Calculated properties

When the reaction AlMe2(OiPr) → AlMe(OiPr)* + Me* (dissociative adsorption) on clean buckled-dimer Ge(100)-p(2×2) (1.28 nm² cell) is calculated with r²SCAN+rVV10, the ΔZPE_ads before reaction is 0.01 eV and the change in the product's energy relative to the separated reactants on including ZPE is 0.05 eV.